DFT results

Crystal & Theory & Remark & Result \\
\hline
Ce (001) deposited on rock salt-type KCl (001) & r2SCAN+rVV10 & this method failed a lab check: a work of adhesion's change between two substrates & work of separation 0.410 J m⁻²; W_adh (upper limit 2 × metal surface energy) 0.414 J m⁻²; Young's contact angle 136 deg \\
Pnma GeS(001) on Fm-3m SrO(100) & r2SCAN+rVV10 & - & work of separation 0.812 J m⁻²; shortest interatomic distance across the interface 1.87 Å; interface dipole 2.02 eV \\
Ca₄P₂O (001) with a CaS (100) overlayer & r2SCAN+rVV10 & - & work of separation 0.521 J m⁻²; shortest interatomic distance across the interface 2.92 Å; interface dipole 0.00253 eV \\
I41/amd Sn(110) on Fm-3m YB12(110), fit 3 & r2SCAN+rVV10 & - & work of separation 2.18 J m⁻²; shortest interatomic distance across the interface 2.34 Å; contact potential difference Φ(Sn) − Φ(YB₁₂) 0.989 eV \\
R-3m Al4C3(0001) on P63/mmc MoSe2(0001), fit 2 & r2SCAN+rVV10 & - & work of separation 0.408 J m⁻²; shortest interatomic distance across the interface 3.21 Å; interface dipole -0.283 eV \\
BaMg₂As₂ (101̄1) with a rhombohedral MoS₂ (0001) overlayer & r2SCAN+rVV10 & - & work of separation 0.447 J m⁻²; shortest interatomic distance across the interface 2.74 Å; interface dipole 0.751 eV \\
Ni(001) on Ta-ended TaN(10−11) (tungsten carbide structure) & r2SCAN+rVV10 & - & work of separation 4.72 J m⁻²; W_adh (upper limit 2 × metal surface energy) 4.72 J m⁻²; Young's contact angle 51.8 deg; equilibrium interfacial distance d0 2.01 Å \\
LiF (100) with a LiH (100) overlayer & r2SCAN+rVV10 & - & work of separation 0.881 J m⁻²; shortest interatomic distance across the interface 2.01 Å; interface dipole 0.751 eV \\
Ni₃Sn₄ (001) with a Sn (100) overlayer, fit 3 & r2SCAN+rVV10 & - & work of separation 1.33 J m⁻²; shortest interatomic distance across the interface 2.55 Å; contact potential difference Φ(Sn) − Φ(Ni₃Sn₄) -0.369 eV \\
CuInS₂ (101) with an ilmenite-type CaSnO₃ (011̄2) overlayer & r2SCAN+rVV10 & - & work of separation 0.860 J m⁻²; shortest interatomic distance across the interface 2.09 Å; interface dipole -1.49 eV \\
LiGa (110) with a Na (110) overlayer & r2SCAN+rVV10 & - & work of separation 0.943 J m⁻²; shortest interatomic distance across the interface 2.85 Å; contact potential difference Φ(Na) − Φ(LiGa) -1.20 eV \\
La₂O₂Se (0001) with an Al (111) overlayer, fit 3 & r2SCAN+rVV10 & this method failed a lab check: work of separation & work of separation 1.00 J m⁻² \\
Ibam SiS2(110) on I-42d AgAlTe2(101) & r2SCAN+rVV10 & - & work of separation 0.196 J m⁻²; shortest interatomic distance across the interface 2.86 Å; interface dipole -0.436 eV \\
monoclinic BiVO₄ (010) with a tetragonal HfO₂ (001) overlayer & r2SCAN+rVV10 & - & work of separation 2.21 J m⁻²; shortest interatomic distance across the interface 2.19 Å; interface dipole 0.0608 eV \\
ZnIn₂Te₄ (100) with a LaMg (100) overlayer & r2SCAN+rVV10 & this method failed a lab check: work of separation & work of separation 2.08 J m⁻² \\
KDyS₂ (101̄4) with a SnS (100) overlayer, fit 2 & r2SCAN+rVV10 & - & work of separation 0.389 J m⁻²; shortest interatomic distance across the interface 2.96 Å; interface dipole 0.441 eV \\